r²SCAN with HSE06 band edges predicts that the magnesium self-interstitial in ZnMg$_4$O$_5$ (C2/m, #12) (growth conditions most conducive to defect formation) (remark: further charges may be stable) has a formation energy with Fermi level in mid gap of 5.36 eV.
r2SCAN predicts that a neutral Ti vacancy in L12 TiCo3 (Pm-3m) (Ti-rich) (remark: ends as Co on Ti's site beside a vacancy of Co) has a change of net moment of 3.7 μB.
r²SCAN + SOC gives ReK$_2$Cl$_4$F$_2$ (I4/mmm, #139) a magnetic anisotropy constant of 1.92 MJ/m³ and a magnetic anisotropy energy of 2.5 meV per magnetic atom.
r2SCAN gives Al$_3$PtHf$_3$Si$_2$ (P-62m, #189) a field gradient Vzz (Pt) of -4.36 ×10²¹ V/m² and a field gradient's asymmetry (Pt) of 0.00.
r2SCAN predicts that iridium-193 Mössbauer spectra of Ir$_2$Ti$_2$Sr (I4/mmm, #139) has a quadrupole splitting (Ir) of -5.32 mm/s, a field gradient Vzz (Ir) of -34.5 ×10²¹ V/m² and a field gradient's asymmetry (Ir) of 0.00.
HSE06 + SOC gives the In$_{0.3125}$Ga$_{0.6875}$As$_{0.3125}$Sb$_{0.6875}$/InSb$_{0.0625}$As$_{0.9375}$ heterojunction, pseudomorphic on GaSb(001) an electron barrier from the first layer into the second of -0.512 eV and a calculated first layer's gap of 0.315 eV.
r2SCAN gives IrZrYO$_6$ (P-31c, #163) a field gradient Vzz (Ir) of 19.7 ×10²¹ V/m², a field gradient's asymmetry (Ir) of 0.25, a quadrupole coupling size (Ir) of 389 MHz and a highest NQR line (Ir) of 197 MHz.
r2SCAN predicts that AuPtCaSr (Amm2, #38) has a field gradient Vzz (Pt) of -11.1 ×10²¹ V/m², a field gradient's asymmetry (Pt) of 0.44, a field gradient Vzz (Au) of 20.9 ×10²¹ V/m², a field gradient's asymmetry (Au) of 0.04, a quadrupole coupling size (Au) of 276 MHz and a highest NQR line (Au) of 138 MHz.